Computed values

the W-Mn-Fe-Ga compound WMnFeGa [P-42m, no. 111] was studied in DFT-PBEsol, where its ΔEf equals -0.11 eV/atom.
the uranium cadmium oxide UCdO4 [Cmmm, no. 65] (+2.4% uniaxial deformation along [001]) was studied in PBEsol+U+SOC, where its theoretical band gap equals 2.36 eV.
Within DFT-r2SCAN, Cu4Si2TeSe5 [Cm, no. 8] is found to have a mean bond length between the Cu site and its 4 nearest neighbours of 2.426 Å.
Within PBEsol+DMFT, the manganese aluminum germanide MnAl2Ge [Cmcm, no. 63] is found to have a maximum long-time d-shell magnetic moment in the paramagnetic phase of 0.660 μB, a largest instantaneous d-electron local moment of 1.968 μB and a quasi-particle mass in units of the bare band mass of 1.925.
Within DFT-r2SCAN, the tantalum niobium indium carbide TaNbInC [P-3m1, no. 164] is found to have an average volume per atom of 15.7 A^3/atom.
the Y-Ir-Pd compound Y2IrPd3 [R-3m, no. 166] was studied in DFT (LDA), where its DOS within ~0.2 eV of EF equals 0.773 states/eV per atom.
Within DFT-HSE06, Ga6PAs5 [C2, no. 5] (+2% uniaxial deformation along [100]) is found to have an average volume per atom of 22.7 A^3/atom.
Within DFT-PBEsol, BaPtCdGa2 [I-4m2] (-1.5% uniaxial strain along [110]) is found to have a theoretical band gap of 0.00 eV.
the tantalum tungsten nitride TaW2N3 [R32, no. 155] (constrained to the TaV2N3 lattice) was studied in DFT-r2SCAN, where its bulk modulus B0 equals 597 GPa.
Within DFT-HSE06, UAsTe [I4/mmm, no. 139] is found to have a theoretical band gap of 0.00 eV. When it is measured, the band gap is 0 eV (UGeTe type, metallic, no gap).
Within DFT-r2SCAN, PbCd3S3Se [R3m] (at 4 GPa) is found to have a theoretical band gap of 1.46 eV.
Zn2Sc3AlO8 [R-3m] was studied in DFT-r2SCAN, where its ρ_calc equals 4.403 g/cc, its average distance from each atom to its closest neighbor equals 1.987 Å, its unit-cell parameter a equals 6.121 Å, its lattice constant c equals 14.66 Å and its mean bond length between the Sc site and its 6 nearest neighbours equals 2.098 Å.
the Y-Hf-Pt compound YHfPt6 [Amm2, no. 38] was studied in DFT-r2SCAN, where its ρ_calc equals 17.99 g/cc, its average distance from each atom to its closest neighbor equals 2.807 Å, its unit-cell parameter a equals 8.098 Å, its lattice parameter b equals 5.724 Å and its lattice constant c equals 17.18 Å.
Hf4GaSe8 [F-43m] was studied in DFT-r2SCAN, where its ρ_calc equals 7.514 g/cc, its average distance from each atom to its closest neighbor equals 2.563 Å, its unit-cell parameter a equals 10.78 Å and its mean first-shell distance ⟨R⟩ for the Se site equals 2.672 Å.
Within DFT-HSE06, the scandium bismuth sulfide ScBiS3 [R3c, no. 161] ((0001)-plane biaxial strain: -1%) is found to have an average volume per atom of 23.7 A^3/atom.
Within HSE03, the Ti-Mo compound Ti5Mo4 [P-3m1, no. 164] is found to have an average volume per atom of 16.0 A^3/atom.
Within TM, the Li-Mn-Au compound LiMnAu2 [Fm-3m, no. 225] is found to have a ΔEf of -0.21 eV/atom.
Within DFT-PBEsol, the Na-Ni-In compound NaNi2In2 [C2/m, no. 12] is found to have a ΔEf of 0.03 eV/atom.
Within GLLB-SC, BaNa2GeSSe3 [Cm] (+2% biaxial strain in the (001) plane) is found to have an electron band mass of 0.56 m_0.
MgZn5Se2Te4 [P3m1, no. 156] ((0001)-plane biaxial strain: +1.2%) was studied in DFT-HSE06, where its theoretical band gap equals 1.69 eV.
Within DFT-HSE06, SrIr2SiGe [I4mm, no. 107] is found to have a DOS within ~0.2 eV of EF of 0.203 states/eV per atom, a Hill-averaged shear modulus GH of 89.77 GPa, a Young's modulus E in the Hill approximation of 213.9 GPa, a c11 of 280.7 GPa, a c12 of 91.63 GPa and a c13 of 57.70 GPa.
the hafnium titanium zirconium oxide HfTiZr2O2 [Pm, no. 6] (Pm atomic arrangement with 62% mixed pairs) was studied in PBEsol+DMFT, where its maximum long-time d-shell magnetic moment in the paramagnetic phase equals 0.058 μB, its largest instantaneous d-electron local moment equals 1.512 μB and its quasi-particle mass in units of the bare band mass equals 1.078.
Within DFT-r2SCAN, Co3P2O8 [Cmce, no. 64] is found to have a net magnetic moment μ of 0.69 μ_B/atom.
ordered SnTe0.125Se0.875 [Cm, no. 8] was studied in r2SCAN+rVV10, where its ρ_calc equals 6.033 g/cc, its average distance from each atom to its closest neighbor equals 2.768 Å, its unit-cell parameter a equals 9.205 Å, its lattice parameter b equals 8.343 Å, its lattice constant c equals 11.69 Å and its angle between the a and c axes of the conventional cell equals 90.00 °.